First-principles data

r²SCAN run on Rh2NbIn in Fm-3m finished: total magnetic moment per atom = 0.28 Bohr magnetons per atom
r2SCAN+rVV10 run on AgBiS2 in Fd-3m finished: total magnetic moment per atom = 0.00 Bohr magnetons per atom
HSE06 run on KLiCd3O4 in Cm finished: total magnetic moment per atom = 0.00 Bohr magnetons per atom
r²SCAN run on L21 Ir2MnAl finished: total magnetic moment per atom = 0.00 Bohr magnetons per atom
r²SCAN run on LiSiON in P3m1 finished: total magnetic moment per atom = 0.00 Bohr magnetons per atom
r2SCAN+rVV10 run on Ruddlesden–Popper Sr3Ti2O7 in I4/mmm finished: total magnetic moment per atom = 0.00 Bohr magnetons per atom
r2SCAN+rVV10 run on RbBr2 in I4/mmm finished: total magnetic moment per atom = 0.00 Bohr magnetons per atom
r²SCAN run on AgIn2S3Cl in Imm2 finished: total magnetic moment per atom = 0.00 Bohr magnetons per atom
PBE run on WMoB2 in Amm2 finished: total magnetic moment per atom = 0.00 Bohr magnetons per atom
r2SCAN+rVV10 run on LaRh3B2 in P6/mmm finished: total magnetic moment per atom = 0.00 Bohr magnetons per atom
HSE06 run on Ac2SiO4Se in Pbcm finished: total magnetic moment per atom = 0.00 Bohr magnetons per atom
r2SCAN+rVV10 run on AgGeF5 in I-4 finished: total magnetic moment per atom = 0.00 Bohr magnetons per atom
r2SCAN+rVV10 run on HI in P-4 finished: total magnetic moment per atom = 0.00 Bohr magnetons per atom
r²SCAN run on CaPtRh2O6 in Cmcm finished: total magnetic moment per atom = 0.00 Bohr magnetons per atom
r2SCAN+rVV10 run on Sr2GaNbO6 in C2/m finished: total magnetic moment per atom = 0.00 Bohr magnetons per atom
r²SCAN run on LiBi in P-6m2 finished: total magnetic moment per atom = 0.00 Bohr magnetons per atom
r²SCAN run on LuIr2BeB in P4/mmm finished: total magnetic moment per atom = 0.00 Bohr magnetons per atom
r²SCAN run on PbVO4 in I41/amd finished: total magnetic moment per atom = 0.00 Bohr magnetons per atom
r²SCAN run on Ba3ZrSb2O9 in P3m1 finished: total magnetic moment per atom = 0.00 Bohr magnetons per atom
r²SCAN run on Ca4Y2NiPt in Amm2 finished: total magnetic moment per atom = 0.19 Bohr magnetons per atom
rev-vdW-DF2 run on HfGeTe in P4/nmm finished: total magnetic moment per atom = 0.00 Bohr magnetons per atom
r²SCAN run on TiOF2 in P1 finished: total magnetic moment per atom = 0.00 Bohr magnetons per atom
r²SCAN run on Be2Br3F in P-31m finished: total magnetic moment per atom = 0.00 Bohr magnetons per atom
HSE06 run on ZnAlAsSe in Pmm2 finished: total magnetic moment per atom = 0.00 Bohr magnetons per atom